Simulation summary

compound & case & theory & remark & result \\
\hline
silicon-I & complex formed by tellurium at a substitutional site and platinum at a substitutional site (Te$_{Si}$–Pt$_{Si}$), charge 0, atom: Si with 1 Pt at 2.31 Å and 3 Si at 2.32 to 2.33 Å, 2.3 Å from the defect & HSE06 ΔSCF on r2SCAN geometries & such values missed their lab check; the ground state's spin is unsure; one k-point can split like atoms by about 0.3 eV; the frozen core may make Si's shifts 10 to 20% too large & core-level Si 2p binding-energy shift (relative to the perfect crystal) -0.79 eV \\
Ta on W's site in free-standing monolayer WS2 (2H) under 4% biaxial tension & - & dielectric-dependent range-separated hybrid r2SCAN & a charge is only barely stable & most stable charge with Fermi level in mid gap -1 e; highest stable charge 1 e; lowest stable charge -1 e \\